Within r2SCAN, LiTaO3 (space group R3c, #161) (structure type LiNbO3, tensile axis ∥ [10-11], other σij = 0) (remark: past the first instability in r2SCAN) is found to have a true stress at 15% elongation of 15.0 GPa, a true stress at 17.5% elongation of 15.6 GPa, a true stress at 18.9% elongation of 15.8 GPa, a true stress at 20% elongation of 15.7 GPa, a true stress at 21.2% elongation of 15.4 GPa and a true stress at 22.5% elongation of 14.7 GPa.

Within PBEsol, Ga2O3 (space group C2/m, #12) (β-Ga2O3 type, a > c > b, monoclinic angle 104°, [101] tension, other stress components relaxed) is found to have a true stress at 1% elongation of 1.23 GPa, a true stress at 2.5% elongation of 3.15 GPa, a true stress at 5% elongation of 6.24 GPa, a true stress at 7.5% elongation of 9.05 GPa, a true stress at 10% elongation of 11.3 GPa and a true stress at 11.3% elongation of 11.8 GPa.

TiN (space group Fm-3m, #225) (under uniaxial tension along [111], all other stress components relaxed) was studied in r2SCAN (remark: past the first instability in r2SCAN), where its true stress at 32.5% elongation equals 104.3 GPa, its true stress at 35% elongation equals 107.5 GPa, its true stress at 37.5% elongation equals 109.8 GPa, its true stress at 40% elongation equals 111.5 GPa, its true stress at 42.5% elongation equals 112.3 GPa and its true stress at 45% elongation equals 111.6 GPa.

Within r2SCAN, an ordered alloy with carbon at a site fraction x = 1/8 on the phosphorus sublattice of InP (space group F-43m, #216) (electrically neutral F-43m cell of In8P7C, tensile test along [111], fully relaxed apart from the imposed strain) is found to have a true stress at 1% elongation of 1.00 GPa, a true stress at 2.5% elongation of 2.50 GPa, a true stress at 5% elongation of 4.97 GPa, a true stress at 7.5% elongation of 7.41 GPa, a true stress at 10% elongation of 9.67 GPa and a true stress at 12.5% elongation of 11.5 GPa.

Ti (space group P63/mmc) (in tension along [2-1-10], other stresses relaxed) was studied in PBEsol (remark: in r2SCAN the structure is unstable, or nearly so, even before it's strained; sensitive to the electronic smearing), where its true stress at 7.5% elongation equals 3.48 GPa, its true stress at 10% elongation equals 3.39 GPa and its true stress at 12.5% elongation equals 3.19 GPa.

Within RPBE, WC (space group P-6m2, #187) (structure type WC, tensile axis ∥ [2-1-10], other σij = 0) is found to have a true stress at 15% elongation of 54.0 GPa, a true stress at 17.5% elongation of 57.8 GPa, a true stress at 20% elongation of 60.4 GPa, a true stress at 22.5% elongation of 62.0 GPa, a true stress at 25% elongation of 62.1 GPa and a true stress at 27.5% elongation of 61.8 GPa.

Within PBEsol, Si3N4 (space group P63/m, #176) (β-Si3N4 prototype, uniaxial strain εzz with z ⊥ (0001), εxx = εyy = εxy = 0) is found to have a true stress at 1.2% elongation of 6.18 GPa, a true stress at 3% elongation of 14.6 GPa, a true stress at 6% elongation of 26.9 GPa, a true stress at 9% elongation of 36.7 GPa, a true stress at 12% elongation of 44.4 GPa and a true stress at 15% elongation of 50.2 GPa.

Ir (space group Fm-3m, #225) (stretched along [100] with all other stress components relaxed to a constant 4 GPa hydrostatic pressure, stress and strain in excess of their hydrostatic values) was studied in PBEsol (remark: past the first instability in r2SCAN), where its true stress at 12.5% elongation equals 46.8 GPa, its true stress at 15% elongation equals 50.5 GPa, its true stress at 17.5% elongation equals 53.2 GPa, its true stress at 20% elongation equals 54.8 GPa, its true stress at 22.5% elongation equals 55.5 GPa and its true stress at 25% elongation equals 55.9 GPa.

Within RPBE, Rh (space group Fm-3m) (in tension along [111], other stresses relaxed) is found to have a true stress at 1% elongation of 4.08 GPa, a true stress at 2.5% elongation of 9.67 GPa, a true stress at 5% elongation of 17.5 GPa and a true stress at 7.5% elongation of 23.5 GPa.

RuAl (space group Pm-3m, #221) ([100] tensile test under a steady hydrostatic tensile preload of 2 GPa, otherwise free to deform, stress and strain zeroed after preloading) was studied in r2SCAN, where its true stress at 15% elongation equals 24.9 GPa, its true stress at 16.4% elongation equals 25.7 GPa, its true stress at 17.5% elongation equals 25.2 GPa, its true stress at 18.1% elongation equals 24.5 GPa, its true stress at 18.8% elongation equals 23.6 GPa and its true stress at 20% elongation equals 22.1 GPa.

GaAs (space group F-43m, #216) (stretched along [100] with all other stress components relaxed to a constant 4 GPa hydrostatic pressure, stress and strain in excess of their hydrostatic values) was studied in RPBE, where its true stress at 1% elongation equals 0.76 GPa, its true stress at 2.5% elongation equals 1.99 GPa, its true stress at 5% elongation equals 4.11 GPa, its true stress at 7.5% elongation equals 6.26 GPa, its true stress at 10% elongation equals 8.47 GPa and its true stress at 12.5% elongation equals 10.6 GPa.

Al2O3 (space group R-3c, #167) (corundum structure, uniaxial tension along [10-1-1], all other stress components relaxed) was studied in RPBE, where its true stress at 10% elongation equals 15.3 GPa, its true stress at 11.2% elongation equals 14.9 GPa and its true stress at 12.5% elongation equals 14.4 GPa.

Cu (space group Fm-3m, #225) (uniaxial deformation normal to the (110) planes, Poisson effect suppressed) was studied in PBEsol (remark: past the first instability in r2SCAN), where its true stress at 51% elongation equals 23.5 GPa, its true stress at 54% elongation equals 23.4 GPa, its true stress at 57% elongation equals 23.3 GPa and its true stress at 60% elongation equals 23.1 GPa.

ZnO (space group P63mc, #186) (WZ, [2-1-10] tension, other σij = 0) was studied in r2SCAN, where its true stress at 1% elongation equals 1.21 GPa, its true stress at 2.5% elongation equals 2.93 GPa, its true stress at 5% elongation equals 5.71 GPa, its true stress at 7.5% elongation equals 8.42 GPa, its true stress at 10% elongation equals 10.9 GPa and its true stress at 12.5% elongation equals 13.2 GPa.

BAs (space group F-43m, #216) (under uniaxial tension along [111], all other stress components relaxed) was studied in RPBE, where its true stress at 1% elongation equals 3.00 GPa, its true stress at 2.5% elongation equals 7.20 GPa, its true stress at 5% elongation equals 13.3 GPa, its true stress at 7.5% elongation equals 18.3 GPa, its true stress at 10% elongation equals 22.0 GPa and its true stress at 12.5% elongation equals 24.3 GPa.

Ta (space group Im-3m, #229) (under uniaxial tension along [110], all other stress components relaxed) was studied in RPBE (remark: past the first instability in r2SCAN), where its true stress at 25% elongation equals 29.3 GPa, its true stress at 27.5% elongation equals 30.5 GPa, its true stress at 30% elongation equals 31.3 GPa, its true stress at 32.5% elongation equals 31.8 GPa, its true stress at 35% elongation equals 31.9 GPa and its true stress at 37.5% elongation equals 31.7 GPa.

Within r2SCAN, AlAs (space group F-43m, #216) (under uniaxial tension along [110], all other stress components relaxed) is found to have a true stress at 1% elongation of 1.18 GPa, a true stress at 2.5% elongation of 2.79 GPa, a true stress at 5% elongation of 5.32 GPa, a true stress at 7.5% elongation of 7.48 GPa, a true stress at 10% elongation of 9.42 GPa and a true stress at 12.5% elongation of 11.0 GPa.

Within RPBE, Al (space group Fm-3m, #225) (stretched along [111] with all other stress components relaxed to a constant 8 GPa hydrostatic pressure, stress and strain in excess of their hydrostatic values) is found to have a true stress at 1% elongation of 1.31 GPa, a true stress at 2.5% elongation of 3.13 GPa, a true stress at 5% elongation of 5.85 GPa, a true stress at 7.5% elongation of 8.27 GPa, a true stress at 10% elongation of 10.4 GPa and a true stress at 12.5% elongation of 12.1 GPa.

SiC (space group F-43m, #216) (under uniaxial tension along [100], all other stress components relaxed) was studied in PBEsol, where its true stress at 1% elongation equals 3.25 GPa, its true stress at 2.5% elongation equals 8.28 GPa, its true stress at 5% elongation equals 17.1 GPa, its true stress at 7.5% elongation equals 26.1 GPa, its true stress at 10% elongation equals 35.3 GPa and its true stress at 12.5% elongation equals 44.4 GPa.

An ordered alloy with Ti on 1 of 16 Si sites in Si (space group Fd-3m) (neutral Si15Ti cell of symmetry F-43m, in tension along [111], other stresses relaxed) was studied in RPBE, where its true stress at 15% elongation equals 14.8 GPa, its true stress at 17.5% elongation equals 15.5 GPa, its true stress at 20% elongation equals 15.3 GPa and its true stress at 22.5% elongation equals 12.9 GPa.

Ge (space group Fd-3m, #227) (stretched along [100] with all other stress components relaxed to a constant 8 GPa hydrostatic pressure, stress and strain in excess of their hydrostatic values) was studied in PBEsol, where its true stress at 15% elongation equals 15.5 GPa, its true stress at 17.5% elongation equals 16.9 GPa, its true stress at 20% elongation equals 18.1 GPa and its true stress at 21.4% elongation equals 18.4 GPa.

Within PBEsol, Mo (space group Im-3m, #229) (under uniaxial tension along [110], all other stress components relaxed) (remark: past the first instability in r2SCAN) is found to have a true stress at 37.5% elongation of 43.9 GPa.

HfO2 (space group P21/c) (baddeleyite structure, axes a < b < c, β = 100°, in tension along [101], other stresses relaxed) was studied in r2SCAN, where its true stress at 1% elongation equals 2.51 GPa, its true stress at 2.5% elongation equals 5.89 GPa, its true stress at 3.8% elongation equals 7.92 GPa, its true stress at 4.4% elongation equals 8.70 GPa, its true stress at 5% elongation equals 9.28 GPa and its true stress at 5.6% elongation equals 9.50 GPa.

Within r2SCAN, an ordered alloy with gallium at a site fraction x = 1/6 on the aluminum sublattice of AlN (space group P63mc, #186) (WZ structure, P31m Al5GaN6 cell, charge state q = 0, tension ∥ [0001], other σij = 0) is found to have a true stress at 15% elongation of 41.0 GPa, a true stress at 16.2% elongation of 40.8 GPa and a true stress at 17.5% elongation of 29.7 GPa.

PtAl2 (space group Fm-3m, #225) (cubic fluorite phase, [100] tensile loading, zero lateral and shear stresses) was studied in RPBE, where its true stress at 1% elongation equals 0.81 GPa, its true stress at 2.5% elongation equals 1.94 GPa, its true stress at 5% elongation equals 3.69 GPa and its true stress at 7.5% elongation equals 5.35 GPa.

Within PBEsol, Fe (space group Im-3m) (in tension along [111], other stresses relaxed) (remark: functionals differ widely for this metal; past the first instability in PBEsol) is found to have a true stress at 25% elongation of 32.1 GPa, a true stress at 27.5% elongation of 32.6 GPa, a true stress at 30% elongation of 32.8 GPa, a true stress at 32.5% elongation of 32.6 GPa and a true stress at 35% elongation of 32.1 GPa.

Co (space group P63/mmc, #194) ([2-1-10] tensile test under a steady hydrostatic tensile preload of 2 GPa, otherwise free to deform, stress and strain zeroed after preloading) was studied in PBEsol, where its true stress at 10% elongation equals 12.4 GPa.

Within RPBE, NiAl (space group Pm-3m, #221) (stretched along [100] with all other stress components relaxed to a constant 4 GPa hydrostatic pressure, stress and strain in excess of their hydrostatic values) (remark: past the first instability in r2SCAN) is found to have a true stress at 55% elongation of 39.9 GPa, a true stress at 57.5% elongation of 40.3 GPa, a true stress at 60% elongation of 40.4 GPa, a true stress at 62.5% elongation of 40.3 GPa, a true stress at 65% elongation of 39.9 GPa and a true stress at 67.5% elongation of 39.2 GPa.

Within PBEsol, NbN (space group Fm-3m) (in tension along [111], other stresses relaxed) (remark: in r2SCAN the structure is unstable, or nearly so, even before it's strained) is found to have a true stress at 57.5% elongation of 100.5 GPa and a true stress at 60% elongation of 98.4 GPa.

Within r2SCAN, C (space group Fd-3m) (in tension along [100], other stresses relaxed) is found to have a true stress at 30% elongation of 205.6 GPa, a true stress at 32.5% elongation of 210.2 GPa, a true stress at 35% elongation of 213.0 GPa, a true stress at 37.5% elongation of 214.0 GPa, a true stress at 40% elongation of 211.9 GPa and a true stress at 42.5% elongation of 208.2 GPa.

CoSi2 (space group Fm-3m, #225) (cubic fluorite phase, [111] tensile loading, zero lateral and shear stresses) was studied in RPBE, where its true stress at 9.4% elongation equals 9.99 GPa, its true stress at 10% elongation equals 10.3 GPa, its true stress at 12.5% elongation equals 14.3 GPa, its true stress at 15% elongation equals 18.4 GPa, its true stress at 17.5% elongation equals 21.9 GPa and its true stress at 20% elongation equals 24.8 GPa.

Within r2SCAN, TaN (space group Fm-3m, #225) (under uniaxial tension along [111], all other stress components relaxed) (remark: in r2SCAN the structure is unstable, or nearly so, even before it's strained) is found to have a true stress at 15% elongation of 19.0 GPa, a true stress at 17.5% elongation of 26.1 GPa, a true stress at 20% elongation of 34.8 GPa, a true stress at 22.5% elongation of 44.1 GPa, a true stress at 25% elongation of 53.5 GPa and a true stress at 27.5% elongation of 62.5 GPa.